DFT results

1. CaBiSbTiO6 (R3): DFT (PBEsol) (remark: doubtful: the cell and its end members may not have kept one structure) excess enthalpy over a mechanical mixture of R3 CaBi2TiO6 and R3 CaSb2TiO6 23.25 meV per atom